- WAs in Pnma: GGA-PBEsol V/N 16.0 Å³/atom
- Zn2CdSTe2 in C222, under biaxial strain of -1% in the (001) plane: DFT-LDA V/N 23.3 Å³/atom